DFT-PBEsol run on ordered LaP0.5Sb0.5 [P4/mmm, no. 123], cell parameters taken from La2AsSb finished: average DOS within approximately ±0.2 eV of the Fermi level = 0.110 states/eV per atom
r2SCAN+SOC run on PdNb [Pmma, no. 51] finished: average DOS within approximately ±0.2 eV of the Fermi level = 0.939 states/eV per atom, average v_F = 3.804 10⁵ m/s
AM05 run on HfZrMn4 [F-43m], +1% uniaxial strain along [110], other dimensions held finished: average DOS within approximately ±0.2 eV of the Fermi level = 1.099 states/eV per atom, spin polarization P close to the Fermi level = 38.00 %, maximum site-projected spin moment = 0.859 Bohr magnetons
DFT-r2SCAN run on Ga3NSb2 [I-4m2], on the lattice of In3NSb2 finished: average DOS within approximately ±0.2 eV of the Fermi level = 0.255 states/eV per atom
DFT-HSE06 run on ZnTiSc2 [P4/mmm, no. 123] finished: average DOS within approximately ±0.2 eV of the Fermi level = 0.560 states/eV per atom, average v_F = 3.359 10⁵ m/s
DFT (LDA) run on InSc2ZnN [P4/mmm, no. 123] finished: average DOS within approximately ±0.2 eV of the Fermi level = 0.361 states/eV per atom
rMS-RPBEl run on C49 TiSi2 [Cmcm, no. 63] finished: average DOS within approximately ±0.2 eV of the Fermi level = 0.257 states/eV per atom
HISS run on Mo2Ta [Cmmm, no. 65] finished: average DOS within approximately ±0.2 eV of the Fermi level = 0.397 states/eV per atom
AM05 run on InNiSc2 [P4/mmm, no. 123] finished: average DOS within approximately ±0.2 eV of the Fermi level = 0.625 states/eV per atom, average v_F = 4.431 10⁵ m/s
r2SCAN+rVV10 run on Cu3Ti5 [P4/mmm, no. 123] finished: average DOS within approximately ±0.2 eV of the Fermi level = 0.784 states/eV per atom
DFT-HSE06 run on Fe2CaSi2N [I4/mmm, no. 139] finished: average DOS within approximately ±0.2 eV of the Fermi level = 0.267 states/eV per atom, spin polarization P close to the Fermi level = -37.03 %, Hill shear modulus = 44.34 GPa, VRH-averaged elastic modulus E = 117.2 GPa, C11 = 116.8 GPa, C12 = 103.4 GPa
DFT (LDA) run on Ca2ZnNi2 [Immm], +0.8% biaxial strain in the (100) plane finished: average DOS within approximately ±0.2 eV of the Fermi level = 0.515 states/eV per atom
DFT-HSE06 run on ordered Hf0.5Ti0.5SeTe [P3m1, no. 156] finished: average DOS within approximately ±0.2 eV of the Fermi level = 0.157 states/eV per atom
rev-vdW-DF2 run on LuHfGe4 [Pm] finished: average DOS within approximately ±0.2 eV of the Fermi level = 0.284 states/eV per atom
DFT (LDA) run on AlIn2P3 [Cm, no. 8] finished: average DOS within approximately ±0.2 eV of the Fermi level = 0.353 states/eV per atom
HSEsol run on InZrHf [P4/nmm, no. 129] finished: average DOS within approximately ±0.2 eV of the Fermi level = 0.650 states/eV per atom
DFT-r2SCAN run on PtSiP2 [P-4m2, no. 115] finished: average DOS within approximately ±0.2 eV of the Fermi level = 0.266 states/eV per atom, average v_F = 6.294 10⁵ m/s, unscreened plasma energy averaged over polarisation directions = 4.108 eV, Drude plasma frequency for light polarized in the basal plane = 4.436 eV, Drude plasma energy ħω_p along the c axis = 3.356 eV, directionally averaged resistivity–mean free path product = 20.14 10⁻¹⁶ Ω m²
DFT-PBEsol run on SnZrYC [P63mc, no. 186] finished: average DOS within approximately ±0.2 eV of the Fermi level = 0.262 states/eV per atom, Hill shear modulus = 72.69 GPa, VRH-averaged elastic modulus E = 178.8 GPa, C11 = 211.7 GPa, C12 = 60.26 GPa, C13 = 60.59 GPa
DFT-PBEsol run on AgAl3 [Pmmm], on the lattice of NiAl3 finished: average DOS within approximately ±0.2 eV of the Fermi level = 0.347 states/eV per atom
N12 run on Al3Rh [C2/c, no. 15] finished: average DOS within approximately ±0.2 eV of the Fermi level = 0.404 states/eV per atom
WC run on BiIn4 [P-3m1, no. 164] finished: average DOS within approximately ±0.2 eV of the Fermi level = 0.437 states/eV per atom
TM run on La2LuO3 [P-3m1] finished: average DOS within approximately ±0.2 eV of the Fermi level = 0.463 states/eV per atom
rSCAN run on WTi2Si6 [C222, no. 21] finished: average DOS within approximately ±0.2 eV of the Fermi level = 0.261 states/eV per atom
r2SCAN+rVV10 run on ZrYF6 [Fm-3m, no. 225], uniaxial strain ε = +1% along [110] finished: average DOS within approximately ±0.2 eV of the Fermi level = 0.953 states/eV per atom, energy difference ΔE with respect to the unstrained lattice = -0.129 meV/atom, tension-positive uniaxial stress = -0.205 GPa